DFT results

Formula, System, Theory, Al-F bond distance (bond that forms during the reaction) [Å], Bond order (Mayer) of the Al–F bond formed on going from reactants to products
an intermediate of the gas-phase ligand exchange Rh(CH3)3F3 + Al(CH3)3 → Rh(CH3)4F2 + Al(CH3)2F, "doublet, whose only reacting bonds are the old Rh-F and the new Al-F", ωB97X-D3(BJ), 1.77, 0.68
the product complex of the gas-phase ligand exchange ReF6 + Al(C2H5)3 → Re(C2H5)F5 + Al(C2H5)2F, doublet, ωB97X-D3(BJ), 1.84, 0.54